Calculated properties

Li3Hg2In3Se3S5 in P1 was studied in SevenNet-0 (machine-learned potential), where its ΔH_f equals -0.72 eV atom⁻¹. Within DFT (PBEsol), Ca2IrZn6 in P-3m1 (remark: doubtful) is found to have an average DOS within approximately ±0.2 eV of the Fermi level of 0.331 states/eV per atom. WMoS₂Te₂ in Pm was studied in HSE06 hybrid DFT, where its computed lowest direct band-gap energy E_dir equals 1.448 eV. Ga substituting for Ge in pyrochlore Lu2Ge2O7 in Fd-3m (1 in 8) was studied in HSE06 hybrid DFT, where its computed largest eigenvalue gap in the neighborhood of the Fermi level equals 5.278 eV and its computed ε(lowest unoccupied) − ε(highest occupied) equals 0.000 eV. A sulfur-on-phosphorus substitution in Mg₂Si₂PAs₃ in C2 (on 1 of 4 sublattice sites) was studied in DFT (PBEsol), where its computed largest eigenvalue gap in the neighborhood of the Fermi level equals 1.039 eV and its computed ε(lowest unoccupied) − ε(highest occupied) equals 0.000 eV. A gold-on-rhodium substitution in Rh₃Pt intermetallic in Pm3̄m (on 1 of 24 sublattice sites) was studied in HSE06 hybrid DFT, where its energy of substitution equals 0.66 eV. Neutral cobalt on the rhodium site (site 2 of 2) in Rh₂CoAl₄ intermetallic in P4/mmm (supercell size: 28 atoms) was studied in DFT (PBEsol), where its average DOS within approximately ±0.4 eV of the Fermi level equals 0.478 states/eV per atom. Neutral indium on the cadmium site in spinel cadmium indium selenide in Fd3̄m (28-atom cell, μ_i = μ_i(pure element)) was studied in TM (remark: doubtful: it includes the strain energy of another functional's geometry), where its E_f equals 0.54 eV.